DFT results

Within r2SCAN+rVV10, YbPo in Fm-3m, cubic (remark: One compound that might be among its lowest competing phases, Yb2Po3 (structure by analogy, space group P2_1/m, with 30 atoms in its primitive cell), went uncalculated, so the energy above the hull may be too low) is found to have an E above hull of 0.0 meV atom⁻¹. C<sub>4</sub>H<sub>12</sub>CuN<sub>2</sub>O<sub>6</sub> in C2/c, monoclinic was studied in r2SCAN+rVV10 shifted to the HSE06 gap, where its long-wavelength refractive index equals 1.60, its high-frequency dielectric constant ε<sub>∞</sub> equals 2.56, its optical constant n at 589 nm equals 1.62, its double refraction at long wavelengths equals 0.112, its birefringence at a wavelength of 589 nm equals 0.117 and its Abbe number V<sub>d</sub> equals 55. Within r²SCAN, Ba2HfIrO6 in R-3m is found to have a ΔE<sub>f</sub> of -2.69 eV/atom. the Mg-Pt-Cu compound Mg<sub>3</sub>PtCu<sub>2</sub> in P-3m1, trigonal was studied in r²SCAN, where its C<sub>11</sub> equals 170 GPa, its C<sub>12</sub> equals 65.3 GPa, its C<sub>13</sub> equals 45.6 GPa, its C<sub>33</sub> equals 189 GPa, its C<sub>44</sub> equals 32.9 GPa and its C<sub>14</sub> equals -28.6 GPa.